Computed values

* alpha-Al2O3 (space group R-3c), zirconium-zirconium pair (Zr_Al–Zr_Al), charge -2, atom: Zr with 6 O at 2.11 to 2.27 Å and 1 Zr at 2.49 Å, part of the defect: r2SCAN ΔSCF (remark: such values missed their lab check, which had only other elements) ΔEB(Zr 3d) relative to Zr_Al (q = +1) -6.92 eV, Zr 3d initial-state CLS vs. Zr_Al (q = +1) -6.04 eV, final-state contribution to the Zr 3d core-level shift relative to Zr on the Al site in charge state +1 -0.88 eV
* Hf0.5Zr0.5O2 (orthorhombic, (100) orientation) on SiO2 (amorphous), Zr atom (bonded to 6 O at 2.03 to 2.49 Å and 1 N at 2.06 Å; bonded to the added N; 1.4 Å into the orthorhombic Hf0.5Zr0.5O2 from the interface) at an O vacancy with added N (charge -1; 0.3 Å into the orthorhombic Hf0.5Zr0.5O2 from the interface) in a stack: PBEsol ΔSCF on HSE06 geometries (remark: atoms' shifts narrowly missed their lab check; one small model of the interface; the alloy is an ordered stand-in) change in the same atom's Zr 3d binding energy on introducing the defect -0.79 eV, Zr 3d initial-state shift referenced to the same atom without the defect -0.73 eV, contribution of final-state screening to the zirconium 3d XPS shift compared with the same atom without the defect -0.06 eV
* m-ZrO2, gallium-carbon pair (Ga_Zr–C_O), charge -3, on the O site with 4 Zr at 2.15 to 2.27 Å, atom: Zr with 6 O at 2.07 to 2.31 Å and 1 C at 2.18 Å, 2.2 Å from the defect: PBEsol ΔSCF on r2SCAN geometries (remark: such values missed their lab check, which had only other elements) ΔBE(Zr 3d) vs. defect-free bulk -1.51 eV
* amorphous SiO2 capped with amorphous ZrO2, Zr atom (bonded to 7 O at 1.97 to 2.55 Å; 2.8 Å from the defect's centre; 2.9 Å into the amorphous ZrO2 from the interface) at interstitial H (charge +1; 4.6 Å into the amorphous ZrO2 from the interface) in a stack: HSE06 ΔSCF (remark: atoms' shifts narrowly missed their lab check; one small model of the interface) core-level shift (CLS) of Zr 3d from its mean binding energy inside the pristine (defect-free) amorphous ZrO2 0.16 eV
* TiN(001)/a-ZrO2/TiN(001) stack with 5.2 extra O atoms per nm², Zr atom (bonded to 5 O at 2.05 to 2.18 Å and 1 N at 2.72 Å; 2.4 Å from the defect's centre; 2.7 Å into the amorphous ZrO2 from the electrode's outer plane) at an O vacancy (1.9 Å into the amorphous ZrO2 from the electrode's outer plane) in a stack: LAK ΔSCF on r2SCAN geometries (remark: atoms' shifts narrowly missed their lab check; one small model of the interface; a lower structure may be missing; a final state screened by an electron from the metal, up to 1 eV under the poorly screened one; without the defect, a final state screened by an electron from the metal, up to 1 eV under the poorly screened one) change in the same atom's Zr 3d binding energy on introducing the defect -0.56 eV
* bixbyite In2O3, zirconium-gallium pair (Zr_In–Ga_In), charge +1, on the In site with 6 O at 2.18 Å and the In site with 6 O at 2.13 to 2.23 Å, atom: Zr with 6 O at 2.07 to 2.20 Å, part of the defect: HSE06 ΔSCF on r2SCAN geometries (remark: such values missed their lab check, which had only other elements) ΔEB(Zr 3d) relative to Zr_In (q = +1) -0.02 eV
* amorphous Al2O3 capped with amorphous ZrO2, Zr atom (bonded to 6 O at 2.08 to 2.22 Å and 1 H at 2.15 Å; bonded to the added H; 4.8 Å into the amorphous ZrO2 from the interface) at interstitial H (charge -1; 4.0 Å into the amorphous ZrO2 from the interface) in a stack: HSE06 ΔSCF (remark: atoms' shifts narrowly missed their lab check; one small model of the interface; includes a wider rearrangement of the stack) core-level shift (CLS) of Zr 3d from its mean binding energy inside the pristine (defect-free) amorphous ZrO2 -0.24 eV
* hexagonal La2O3, vacancy-zirconium pair (V_O–Zr_La), charge +3, on the O site with 4 La at 2.37 to 2.45 Å, atom: Zr with 6 O at 2.14 to 2.18 Å, part of the defect: HSE06 ΔSCF on r2SCAN geometries (remark: such values missed their lab check, which had only other elements) ΔEB(Zr 3d) relative to Zr_La (q = +1) 0.05 eV
* monoclinic HfO2 (space group P21/c), fluorine-zirconium pair (F_i–Zr_Hf), charge -1, atom: Zr with 7 O at 2.07 to 2.36 Å and 1 F at 2.43 Å, part of the defect: PBEsol ΔSCF on r2SCAN geometries (remark: such values missed their lab check, which had only other elements) ΔEB(Zr 3d) relative to Zr_Hf (q = 0) 0.05 eV
* orthorhombic Hf0.5Zr0.5O2 MIM structure (W(001) electrodes, O excess of 6.0 atoms/nm²), Zr atom (bonded to 6 O at 2.04 to 2.25 Å; 3.4 Å from the defect's centre; 3.1 Å into the orthorhombic Hf0.5Zr0.5O2 from the electrode's outer plane that the polarization points towards) at C on O's site (in the electrode's outer plane that the polarization points towards) in a stack: r2SCAN ΔSCF (remark: atoms' shifts narrowly missed their lab check; one small model of the interface; the stack has a lower, rebuilt form; atoms move off their sites; without the defect, a final state screened by an electron from the metal, up to 1 eV under the poorly screened one; a final state screened by an electron from the metal, up to 1 eV under the poorly screened one) change in the same atom's Zr 3d binding energy on introducing the defect 0.07 eV
* o-Hf0.5Zr0.5O2 layer with a TiN(111) electrode on each side, Zr atom (bonded to 4 O at 2.08 to 2.23 Å, 1 H at 2.17 Å and 1 Ti at 3.06 Å; bonded to the added H; 2.8 Å into the orthorhombic Hf0.5Zr0.5O2 from the electrode's outer plane that the polarization points towards) at interstitial H (1.8 Å into the orthorhombic Hf0.5Zr0.5O2 from the electrode's outer plane that the polarization points towards) in a stack: PBEsol ΔSCF on r2SCAN geometries (remark: atoms' shifts narrowly missed their lab check; one small model of the interface; the stack's own moments are left out; without the defect, a final state screened by an electron from the metal, up to 1 eV under the poorly screened one; a final state screened by an electron from the metal, up to 1 eV under the poorly screened one) change in the same atom's Zr 3d binding energy on introducing the defect 0.07 eV, Zr 3d initial-state shift referenced to the same atom without the defect 0.06 eV, contribution of final-state screening to the zirconium 3d XPS shift compared with the same atom without the defect 0.01 eV